Simulation summary

Ga7N6 (space group R3m, no. 160); r2SCAN; average volume per atom: 12 A^3/atom
zinc-blende CdS; Slack's formula on r²SCAN's elastic constants; κL (Slack, 300 K): 2.4 W/mK; vs experimental value: CdS (hexagonal, P63mc): thermal conductivity 15.9 W/(m K) (single crystal, 298 K)
BeB2O4 (space group Pc, no. 7), temperature: 300, grain: 20; HSE06; maximum directional lattice thermal conductivity κ_lat at T = 300 K (BTE with HSE06 force constants): 159.51 W/mK; directionally averaged lattice thermal conductivity κL of the isotopically pure crystal at 300 K from the HSE06 phonon BTE: 140.55 W/mK; relative contribution of four-phonon processes to the scattering of heat-carrying modes at 300 K, from the Boltzmann transport equation with HSE06: 1.3 %; Λ50 at 300 K (phonon BTE, HSE06): 235.2 nm; HSE06 lattice thermal conductivity in the a direction at 300 K from the phonon BTE: 117.29 W/mK; BTE-calculated LTC along the b axis at 300 K using HSE06: 134.99 W/mK
Ta6O (space group Fddd), (130) surface; r2SCAN; electron work function: 4.4 eV
Cu37Ga9Si6 (space group P3, no. 143); r2SCAN; second-largest principal plasma energy ħω_p as a fraction of the largest: 1; flat-surface solar absorptance: 32 %; visible light transmittance of a film 10 nm thick: 23 %; plasmonic quality factor −ε1/ε2 at 633 nm: 0.48; reflectance at 633 nm: 65 %; absolute reflectance anisotropy between polarizations at 633 nm: 8 points
CdB4N4 (space group P-6m2, no. 187); r2SCAN; average volume per atom: 12 A^3/atom
LiUCo2B8 (space group Pmc2_1, no. 26); r2SCAN; average volume per atom: 9 A^3/atom
HfZnGa2 (space group P4/mmm, no. 123), (111) surface; PBEsol; γ_surf: 1.3 J m-2
Bi2SeS2 (space group Pnma, no. 62), (100) surface; r²SCAN+rVV10; γ_surf: 0.3 J m-2
LiSr2AlSi2 (space group Ibam, no. 72); PBEsol; magnetic moment: 0.0 μB/atom
C2H4B7N7 (space group Pm, no. 6), (001) surface; r²SCAN+rVV10; γ_surf: 0.1 J m-2
Ni4Pd5 (space group I4/mmm, no. 139); r2SCAN; magnetic moment: 0.6 μB/atom
Li2PdGa (space group F-43m, no. 216); r2SCAN; electrical resistivity of a square nanowire 8 nm wide at 300 K (r2SCAN): 20.2 micro-ohm cm
ZnSe; DD-r²SCANH with spin-orbit coupling; offset of the lowest direct gap above the band gap computed with DD-r²SCANH: 0.00 eV
Ba2InSb3Te (space group Cm); HSE06; calculated lowest direct bandgap: 0.48 eV
Ta2HgC (space group P6_3/mmc, no. 194); r2SCAN; shear elastic modulus: 101 GPa; E-modulus: 258 GPa